First-principles data

When monoclinic Cs$_{2}$I$_{6}$RaSr [P2$_{1}$/c, No. 14] is calculated with r²SCAN+rVV10, the net moment is 0.00 μB per atom.

When tetragonal rubidium aluminate [I-42d, No. 122] is calculated with PBE, the net moment is 0.00 μB per atom.

We ran r²SCAN+U on rhombohedral Li$_{2}$O$_{6}$TcW [R3, No. 146] and found that its net moment is 0.00 μB per atom.

When Pb(IO3)2 [C2/c] is calculated with PBE, the net moment is 0.00 μB per atom.